Simulation summary

Calculations on amorphous In50Al27Sn23 oxide with r²SCAN+rVV10 (remark: a learned potential made the glass; this method failed its lab check; its conductivities tend to be low) yield a κ at room temperature in the Allen-Feldman model of 0.779 W/m-K and a thermal diffusivity D at room temperature of 0.316 mm²/s.